MACE-MPA-0 (machine-learned potential) predicts that CdMnO4Zn2 (space group Pm, No. 6) has a lowest optical phonon frequency at Γ (imaginary shown as negative) of 65.77 cm^-1.
PBE predicts that ZrTiO4 (space group I-4m2) (+1% biaxial strain in the (001) plane) has a lowest optical phonon frequency at Γ (imaginary shown as negative) of -202.6 cm^-1 and an orientationally averaged electronic relative permittivity ε_r,∞ of 5.616.
PET-OMat-S (machine-learned potential) gives HfN3NbTa (space group Imm2, No. 44) a lowest optical phonon frequency at Γ (imaginary shown as negative) of -87.12 cm^-1.
PET-OMAD-S (machine-learned potential) predicts that α-bismuth has a lowest optical phonon frequency at Γ (imaginary shown as negative) of 64.24 cm^-1.